DFT results

According to r2SCAN + SOC, Fe1 Sb1 Se1 [#14] (remark: The undoped crystal's own electrons and holes change the coefficient by 10 μV/K or more up to 10¹⁹ per cm³ at 600 K and up to 10²⁰ at 900 K, and the second set's often at heavier doping and lower temperature too. Those values, of which some even have their sign reversed, hang on the gap, and on giving electrons and holes the same relaxation time. r2SCAN usually makes a gap too narrow) has an undoped Seebeck coefficient along the best-conducting direction at 600 K of -279 uV/K, an undoped Seebeck coefficient along the best-conducting direction at 900 K of -270 uV/K, an intrinsic S at T = 600 K along the principal axis with the second-largest σ of 131 uV/K, an intrinsic S at T = 900 K along the principal axis with the second-largest σ of -20 uV/K, a S (undoped, third-best conducting axis, 600 K) of -6 uV/K and a S (undoped, third-best conducting axis, 900 K) of -169 uV/K. At the r2SCAN + SOC level, AuO (gold oxide) [#15] (remark: The undoped crystal's own electrons and holes change the coefficient by 10 μV/K or more up to 10²⁰ per cm³ at 300 K, up to 10²¹ at 600 K and up to 10²¹ at 900 K, and the second set's often at heavier doping and lower temperature too. Those values, of which some even have their sign reversed, hang on the overlap, and on giving electrons and holes the same relaxation time. r2SCAN can close a real gap. HSE06 gives these bands a gap of 0.08 eV) shows a S (undoped, third-best conducting axis, 300 K) of -17 uV/K, a S (undoped, third-best conducting axis, 600 K) of -31 uV/K and a S (undoped, third-best conducting axis, 900 K) of -50 uV/K. According to r2SCAN + SOC, LaIr₄B₄ (lanthanum iridium boride) [#86] (remark: The undoped crystal's own electrons and holes change the coefficient by 10 μV/K or more up to 10²¹ per cm³ at 300 K, up to 10²¹ at 600 K and up to 10²¹ at 900 K, and the second set's often at heavier doping and lower temperature too. Those values, of which some even have their sign reversed, hang on the overlap, and on giving electrons and holes the same relaxation time. r2SCAN can close a real gap. HSE06 gives these bands no gap) has a S_undoped(300 K) of 4 uV/K, a S_undoped(600 K) of 8 uV/K and a S_undoped(900 K) of 13 uV/K. At the r2SCAN + SOC level, AgHg₂GaS₄ (silver mercury gallium sulfide) [#121] (remark: The undoped crystal's own electrons and holes change the coefficient by 10 μV/K or more up to 10¹⁸ per cm³ at 600 K and up to 10¹⁹ at 900 K, and the second set's often at heavier doping and lower temperature too. Those values, of which some even have their sign reversed, hang on the gap, and on giving electrons and holes the same relaxation time. r2SCAN usually makes a gap too narrow. HSE06 gives these bands a gap of 1.20 eV) shows a Seebeck tensor component Saa at 300 K without doping of -685 uV/K, a Seebeck tensor component Saa at 600 K without doping of -330 uV/K, a Seebeck tensor component Saa at 900 K without doping of -217 uV/K, an intrinsic Seebeck coefficient along the c axis at 300 K of -671 uV/K, an intrinsic Seebeck coefficient along the c axis at 600 K of -335 uV/K and an intrinsic Seebeck coefficient along the c axis at 900 K of -224 uV/K.